Computed values

Ge4Hf3Si4Zr (C222) by PET-OMat-S (machine-learned potential) => heat of formation -0.5 eV per atom
zinc-blende HfC (F-43m), (110) surface, 3.6 Å film by HSE06 hybrid DFT => VBM depth below vacuum 4.2 eV
PdNiTe4 (C2/m) by DFT (PBE) => min. internuclear distance 2.593 Å
O6Si2Sn (C2) by r2SCANh => calculated maximum bandgap in the neighbourhood of the Fermi energy 4.940 eV, calculated HOMO-LUMO gap 4.940 eV
Sb2Se2Te (R3m), sheet, 3 layers by PET-MAD-S 1.6+D3(BJ) (machine-learned potential) => cleaving energy 0.4 J/m2
CuSbS2 (copper antimony disulfide) (Pnma), Se on the S site (SeS) (3-fold site), 1 in 16 by DFT (PBEsol) => lattice parameter a 6.028 Å, lattice constant b 3.783 Å, c-axis length 14.16 Å, ⟨d⟩ from the doped site to its 3 NNs 2.489 Å, change in average atomic volume 0.872 %
AlGa2N4Sc (P3m1), neutral Al vacancy (VAl), 32-atom cell by revPBE (remark: doubtful: the moment doesn't fit the electron count, so bands are partly filled on this k-mesh) => total magnetic moment per cell 2.8 Bohr magnetons, maximum local spin moment 0.509 Bohr magnetons
AsGa6N5 (P3m1) by DFT-LDA (remark: doubtful: the average over energy may be far from the value at the Fermi level itself, and can even change the other way) => N(E) within ~0.4 eV of E_F 0.126 states/eV per atom